DFT results

Calculations on CaEr2S4 (Pnma) with r2SCAN meta-GGA yield an E_form of -2.43 eV/atom.
Calculations on mercury chloride (Hg2Cl5) (C2/c) with r2SCAN+rVV10 yield an E_form of -0.69 eV/atom.
With r2SCAN+U, we obtain for PbCuP2O7 (P21/c) an E_form of -2.10 eV/atom.
Calculations on intermetallic Y2MgSn2 (P4/mbm) with r2SCAN meta-GGA yield an E_form of -0.73 eV/atom.